{"formula": "Mg3IrPd2", "sg": "Cmmm", "xc": "r2SCAN", "width of the hyperbolic frequency range [eV]": 0.00, "average interband contribution to Im(ε) in the 800–2500 nm range": 32}
{"formula": "LaYScMg", "sg": "F-43m", "xc": "r2SCAN", "Bader volume averaged over La sites [Å3]": 32.4, "Bader volume averaged over Y sites [Å3]": 24.8, "Bader volume averaged over Sc sites [Å3]": 39.7, "Bader volume averaged over Mg sites [Å3]": 21.8}
{"formula": "Mn(NH3)2F2", "sg": "C2/m", "xc": "r²SCAN+U+rVV10 shifted to the HSE06 gap", "long-wavelength refractive index": 1.53, "electronic contribution to the dielectric constant": 2.33, "n(589 nm)": 1.54, "Δn (long-wavelength limit)": 0.016, "birefringence value (Δn) at λ = 589 nm": 0.017, "ν_d": 68}
{"formula": "NiGe2", "sg": "C2/m", "xc": "r2SCAN", "plasma frequency [eV]": 5.05, "rms band velocity at the Fermi level [×10⁵ m/s]": 7.03, "product of electrical resistivity ρ and carrier mean free path λ [×10⁻¹⁶ Ω m²]": 14.9, "lowest plasma frequency ω_p [eV]": 3.52, "plasma frequency along the direction where it is highest [eV]": 6.02, "ρλ product along the best axis [×10⁻¹⁶ Ω m²]": 11.1}
{"formula": "Au3TaSe4", "sg": "P-43m", "xc": "r2SCAN", "band gap E_g neglecting spin-orbit coupling (r2SCAN) [eV]": 0.71}
{"formula": "Au3Sn2Ge2", "sg": "C2/m", "xc": "r2SCAN", "orbital-resolved DOS at E_F for Au 5d (eV⁻¹ per Au atom)": 0.074, "orbital-resolved DOS at E_F for Sn 5s (eV⁻¹ per Sn atom)": 0.064, "orbital-resolved DOS at E_F for Sn 5p (eV⁻¹ per Sn atom)": 0.47, "orbital-resolved DOS at E_F for Ge 4s (eV⁻¹ per Ge atom)": 0.047, "orbital-resolved DOS at E_F for Ge 4p (eV⁻¹ per Ge atom)": 0.28}
{"formula": "In4AtBr3", "sg": "Cmmm", "xc": "r²SCAN+rVV10", "average volume per atom [A^3/atom]": 37.0}
{"formula": "Na3Bi2ScTe6", "sg": "C2/m", "xc": "r²SCAN+rVV10 shifted to the HSE06 gap", "long-wavelength refractive index": 3.26, "electronic contribution to the dielectric constant": 10.7, "n(589 nm)": 4.25, "Δn (long-wavelength limit)": 0.439, "birefringence value (Δn) at λ = 589 nm": 1.218, "energy at which direct absorption first reaches 1 per micrometre [eV]": 2.27}